According to hybrid DFT (HSE06), Cu5W (R32) (remark: doubtful: it includes the strain energy of another functional's geometry) has a formation energy of 0.45 eV/atom.
At the DFT (LDA) level, O6Pb3Sn (R-3) (remark: doubtful: it includes the strain energy of another functional's geometry) shows a formation energy of -1.54 eV/atom.
At the DFT (r2SCAN) level, Al2Ir (Pmmm) shows a formation energy of -0.69 eV/atom.
At the DFT (LDA) level, C4CdN4PbS4 (C2) (remark: doubtful: it includes the strain energy of another functional's geometry) shows a formation energy of 0.14 eV/atom.
According to DFT (r2SCAN), Cd2MgSe4Zn (Cm) has a formation energy of -0.95 eV/atom.
According to SevenNet-l3i5 (machine-learned potential), K2O4PbZn (P2/m) has a formation energy of -1.25 eV/atom.
At the DFT (r2SCAN) level, K2Te (P4/nmm) shows a formation energy of -1.17 eV/atom.
At the RPA@r²SCAN level, TiAuAl (P-6m2) shows a formation energy of -0.47 eV/atom.